{"formula": "C₁₅H₁₅N₃O₅Zn", "sg": "P1̄", "xc": "r2SCAN+rVV10", "average Bader volume of N [Å³]": 13.0, "average Bader volume of H [Å³]": 5.8, "average Bader volume of Zn [Å³]": 10.2, "average Bader volume of C [Å³]": 9.0, "average Bader volume of O [Å³]": 16.3}
{"formula": "CaV2Ir2", "sg": "I4/mmm", "xc": "DFT (r2SCAN)", "vanadium 3d occupation number per atom": 3.9, "centre of gravity of the occupied V 3d states with respect to the Fermi energy [eV]": -2.40, "iridium 5d occupation number per atom": 8.0, "centre of gravity of the occupied Ir 5d states with respect to the Fermi energy [eV]": -3.63}
{"formula": "LiHC₂O₂", "sg": "P1̄", "xc": "DFT (r2SCAN)", "avg. Bader charge (Li) [e]": 0.91, "avg. Bader charge (H) [e]": 0.09, "avg. Bader charge (C) [e]": 0.85, "avg. Bader charge (O) [e]": -1.34}
{"formula": "BaCu₂(PO₄)₂", "sg": "P1̄", "xc": "r2SCAN+U", "avg. Bader charge (Ba) [e]": 1.71, "avg. Bader charge (Cu) [e]": 1.29, "avg. Bader charge (P) [e]": 3.85, "avg. Bader charge (O) [e]": -1.50}
{"formula": "YRuGa₄", "sg": "Pmma", "xc": "DFT (r2SCAN)", "yttrium 4d occupation number per atom": 2.1, "centre of gravity of the occupied Y 4d states with respect to the Fermi energy [eV]": -2.54, "ruthenium 4d occupation number per atom": 7.5, "centre of gravity of the occupied Ru 4d states with respect to the Fermi energy [eV]": -2.46, "gallium 4s occupation number per atom": 1.0, "centre of gravity of the occupied Ga 4s states with respect to the Fermi energy [eV]": -6.60}
{"formula": "C10H12N2", "sg": "P21/c", "xc": "r2SCAN+rVV10", "electron effective mass m_n* (density of states) [m_e]": 1.6, "CB effective density of states at 300 K [cm^-3]": 5.2e+19, "energy distance from the lowest conduction band to the next [eV]": 0.22, "hole effective mass [m_e]": 2.4, "hole DOS effective mass [m_e]": 2.5, "N_v at 300 K [cm^-3]": 9.9e+19}
{"formula": "V₂O₃F₃", "sg": "P1", "xc": "r2SCAN+U", "electron effective mass m_n* (density of states) [m_e]": 5.1, "CB effective density of states at 300 K [cm^-3]": 2.9e+20, "energy separation to the next conduction band of the same spin [eV]": 0.23, "hole DOS effective mass [m_e]": 18, "N_v at 300 K [cm^-3]": 1.9e+21, "valence-band separation E_v1 − E_v2 within the VBM spin channel [eV]": 0.11}
{"formula": "FeCrV₄O₁₂", "sg": "C2", "xc": "r2SCAN+U", "m_e* at 4° from a [m_e]": 2.3, "electron m* (∥ b) [m_e]": 3.0, "electron m* at 4° relative to the a–b plane normal [m_e]": 26}
{"formula": "Li₅ScO₄", "sg": "P2/m", "xc": "DFT (r2SCAN)", "calculated smallest direct band-gap energy E_g,dir [eV]": 4.47}
{"formula": "TiRuIrIn", "sg": "F4̄3m", "xc": "DFT (r2SCAN)", "stiffness coefficient c11 [GPa]": 353, "stiffness coefficient c12 [GPa]": 159, "stiffness coefficient c44 [GPa]": 118}
{"formula": "GaRhO3", "sg": "Cmc21", "xc": "r2SCAN+rVV10", "Ga–O nearest-neighbor distance [Å]": 1.81, "Rh–O nearest-neighbor distance [Å]": 2.03}
{"formula": "KH2SCl", "sg": "Pmma", "xc": "r2SCAN+rVV10", "average Bader volume of K [Å³]": 21.8, "average Bader volume of H [Å³]": 6.2, "average Bader volume of S [Å³]": 34.2, "average Bader volume of Cl [Å³]": 36.0}
{"formula": "RbTl₂NpF₈", "sg": "I4̄m2", "xc": "r2SCAN+U", "net spin moment [μ_B/atom]": 0.17}
{"formula": "Sc₂HfPt₃Ge₃", "sg": "Amm2", "xc": "DFT (r2SCAN)", "ε″ (interband, 3 eV)": 13, "ε″ (interband, 5 eV)": 12}
{"formula": "HfPt₉Ga₂", "sg": "P4/mmm", "xc": "DFT (r2SCAN)", "avg. Bader charge (Hf) [e]": 2.00, "avg. Bader charge (Pt) [e]": -0.44, "avg. Bader charge (Ga) [e]": 0.97}
{"formula": "C₆H₄BF₃N₂Se", "sg": "P1̄", "xc": "r2SCAN+rVV10", "stiffness coefficient c45 [GPa]": 2.2, "stiffness coefficient c46 [GPa]": -1.7, "stiffness coefficient c56 [GPa]": -3.4}
{"formula": "Dy₃CuSiS₇", "sg": "P6₃", "xc": "DFT (r2SCAN)", "modulus of elasticity in shear [GPa]": 39.1, "elastic modulus (E) [GPa]": 100, "Poisson's ratio ν": 0.28, "density ρ [g cm⁻³]": 5.57, "K [GPa]": 75.0, "universal anisotropic index": 0.36, "measured": "density = 5.591 g/cm³ (hexagonal, calculated from X-ray cell)"}
{"formula": "RbLiHfSe₃", "sg": "P2₁/m", "xc": "r2SCAN+rVV10", "main component V_zz of the EFG tensor at Rb [×10²¹ V/m²]": -3.01, "rubidium electric field gradient (EFG) asymmetry parameter": 0.73, "absolute value of eQV_zz/h at the rubidium nucleus [MHz]": 9.72, "highest Rb NQR frequency [MHz]": 5.28, "main component V_zz of the EFG tensor at Li [×10²¹ V/m²]": 0.026, "lithium electric field gradient (EFG) asymmetry parameter": 0.18}
{"formula": "BaZnGa₂Sn", "sg": "Imm2", "xc": "DFT (r2SCAN)", "electronic DOS at the Fermi energy [per eV per atom]": 0.25}
{"formula": "Co2ZnC", "sg": "R-3m", "xc": "DFT (r2SCAN)", "main component V_zz of the EFG tensor at Co [×10²¹ V/m²]": -0.20, "cobalt electric field gradient (EFG) asymmetry parameter": 0.00, "absolute value of eQV_zz/h at the cobalt nucleus [MHz]": 2.06, "highest Co NQR frequency [MHz]": 0.440, "main component V_zz of the EFG tensor at Zn [×10²¹ V/m²]": -7.90, "zinc electric field gradient (EFG) asymmetry parameter": 0.00}
{"formula": "Y₂Ir₂Zn", "sg": "Immm", "xc": "DFT (r2SCAN)", "modulus of elasticity in shear [GPa]": 43.5, "elastic modulus (E) [GPa]": 117, "Poisson's ratio ν": 0.35, "density ρ [g cm⁻³]": 10.5, "K [GPa]": 128, "universal anisotropic index": 0.65}
{"formula": "CuFe₂(AsO₄)₂(OH)₂", "sg": "P1̄", "xc": "r2SCAN+U", "stiffness coefficient c45 [GPa]": 5.9, "stiffness coefficient c46 [GPa]": 3.9, "stiffness coefficient c56 [GPa]": 2.6}
{"formula": "V₄MnRu", "sg": "Cmmm", "case": "Mössbauer hyperfine parameters of 99Ru", "xc": "DFT (r2SCAN)", "Ru isomer shift relative to Ru metal [mm/s]": 0.25, "quadrupole coupling eQV_zz at the Ru site [mm/s]": -0.18, "main component V_zz of the EFG tensor at Ru [×10²¹ V/m²]": -2.31, "ruthenium electric field gradient (EFG) asymmetry parameter": 0.09}
{"formula": "CoNi₄Zn₃", "sg": "P4/mmm", "xc": "DFT (r2SCAN)", "avg. Bader charge (Co) [e]": 0.18, "avg. Bader charge (Ni) [e]": -0.21, "avg. Bader charge (Zn) [e]": 0.22}
{"formula": "CoTiTeO₆", "sg": "P3̄1c", "xc": "r2SCAN+U shifted to the HSE06 gap", "refractive index at 589 nm (E ⊥ c)": 2.27, "refractive index along the c axis at 589 nm": 2.09}
{"formula": "Sr₃TeS₂", "sg": "Immm", "xc": "r2SCAN+rVV10", "enthalpy of formation [eV/atom]": -2.28}
{"formula": "CaNiZn", "sg": "P6₃/mmc", "xc": "DFT (r2SCAN)", "Ca 3d projected DOS at the Fermi level (states/eV per Ca atom)": 0.31, "Ni 3d projected DOS at the Fermi level (states/eV per Ni atom)": 0.45, "Zn 3d projected DOS at the Fermi level (states/eV per Zn atom)": 0.011}
{"formula": "PdAu6Zn8", "sg": "R-3", "xc": "DFT (r2SCAN)", "palladium 4d occupation number per atom": 9.6, "centre of gravity of the occupied Pd 4d states with respect to the Fermi energy [eV]": -2.41, "gold 5d occupation number per atom": 9.8, "centre of gravity of the occupied Au 5d states with respect to the Fermi energy [eV]": -5.06, "zinc 3d occupation number per atom": 10, "centre of gravity of the occupied Zn 3d states with respect to the Fermi energy [eV]": -7.50}
{"formula": "La₆CuGa", "sg": "I4/mmm", "xc": "DFT (r2SCAN)", "Drude plasma frequency [eV]": 2.82, "v_F,rms [×10⁵ m/s]": 3.05, "ρ_0λ product [×10⁻¹⁶ Ω m²]": 20.4, "minimum unscreened plasma frequency [eV]": 2.05, "largest intraband plasma frequency [eV]": 3.14, "resistivity–mean free path product along the best axis [×10⁻¹⁶ Ω m²]": 17.2}
{"formula": "Sr₃Ag₂Ge₃", "sg": "Cmcm", "xc": "DFT (r2SCAN)", "average Bader volume of Sr [Å³]": 20.4, "average Bader volume of Ag [Å³]": 26.9, "average Bader volume of Ge [Å³]": 31.7}
{"formula": "Y₆Zn₅Sn", "sg": "Immm", "xc": "DFT (r2SCAN)", "remark": "metallic, and in good metals electrons carry most of the heat", "B/G ratio": 1.71, "longitudinal sound velocity [km/s]": 4.48, "shear wave velocity [km/s]": 2.57, "average acoustic velocity [km/s]": 2.85, "Debye temperature T_D [K]": 297, "minimum lattice contribution to the thermal conductivity [W/mK]": 0.66}
{"formula": "La₂Ni₂Zn₃Al", "sg": "Cm", "xc": "DFT (r2SCAN)", "stiffness coefficient c11 [GPa]": 97.3, "stiffness coefficient c12 [GPa]": 55.7, "stiffness coefficient c13 [GPa]": 51.3, "stiffness coefficient c22 [GPa]": 137, "stiffness coefficient c23 [GPa]": 81.2, "stiffness coefficient c33 [GPa]": 107}